{"compound": "LaPd4In2", "space_group": "#139", "system": "(101) surface plane, slab thickness = 4.4 Å", "method": "PBEsol", "surface formation energy [J/m2]": 1.2}
{"compound": "IrCu3", "space_group": "P4/nmm", "system": "(100) surface, 5.4 Å film", "method": "PET-OMat-S (machine-learned potential)", "surface formation energy [J/m2]": 1.9}
{"compound": "V2NiCu", "space_group": "#123", "system": "(110) surface plane, slab thickness = 8.8 Å", "method": "HSE06", "remark": "doubtful: it includes the strain energy of another functional's geometry", "surface formation energy [J/m2]": 2.4}
{"compound": "AgCu3", "space_group": "#123", "system": "(110) surface plane, slab thickness = 7.6 Å", "method": "PET-OMAD-S (machine-learned potential)", "surface formation energy [J/m2]": 1.5}
{"compound": "Sc2NiGa", "space_group": "P4/mmm", "system": "(110) surface, 4.5 Å film", "method": "r2SCAN", "surface formation energy [J/m2]": 1.4}
{"compound": "Pt3Cu2In", "space_group": "#65", "system": "(010) surface plane, slab thickness = 18.1 Å", "method": "r2SCAN", "surface formation energy [J/m2]": 1.5}
{"compound": "cadmium hexafluorozirconate", "space_group": "#225", "system": "(001) surface plane, slab thickness = 4.2 Å", "method": "r2SCAN+rVV10", "surface formation energy [J/m2]": 0.4}
{"compound": "MgLu2Ge2", "space_group": "P4/mbm", "system": "(100) surface, 14.1 Å film", "method": "BEEF-vdW", "remark": "doubtful: it includes the strain energy of another functional's geometry", "surface formation energy [J/m2]": 1.4}
{"compound": "Pt4ZnAl3", "space_group": "#139", "system": "(100) surface plane, slab thickness = 10.0 Å", "method": "r2SCAN+SOC", "remark": "doubtful: it includes the strain energy of another functional's geometry", "surface formation energy [J/m2]": 1.5}
{"compound": "Mg4Zr5", "space_group": "#139", "system": "(100) surface plane, slab thickness = 14.1 Å", "method": "HSE06", "remark": "doubtful: it includes the strain energy of another functional's geometry", "surface formation energy [J/m2]": 1.5}
{"compound": "InAl4PSb4", "space_group": "#82", "system": "(100) surface plane, slab thickness = 19.2 Å", "method": "WC", "remark": "doubtful: it includes the strain energy of another functional's geometry", "surface formation energy [J/m2]": 0.9}
{"compound": "InAlAsSb", "space_group": "#156", "system": "(11-20) surface plane, slab thickness = 10.8 Å", "method": "SCAN", "remark": "doubtful: it includes the strain energy of another functional's geometry", "surface formation energy [J/m2]": 0.5}